Crystal  Space group  Case  Theory  Result
Sc8Se  P-62m  -  r²SCAN  near-Fermi-level density of states (DOS, window half-width ≈ 0.4 eV) 1.044 states/eV per atom
ordered Mg0.5Cd0.5S  R3m  -  PBEsol  average volume per atom 23.6 Å³/atom
Ba3NiGe2O8  P-3m1  Al on the Ge site (AlGe), 1 of 4 replaced  r²SCAN  lattice constant a 5.681 Å; c 7.364 Å; mean dopant–neighbour distance over the 4 closest atoms 1.764 Å; relative change in mean atomic volume -0.865 %
Mg2Pt5Sb  Pbam  neutral Pt vacancy defect (VPt) (site 2 of 3), 32-atom simulation cell  r²SCAN  average outward relaxation of the first-neighbor shell around the defect -0.048 Å; maximum displacement of a host atom from its unrelaxed position 0.286 Å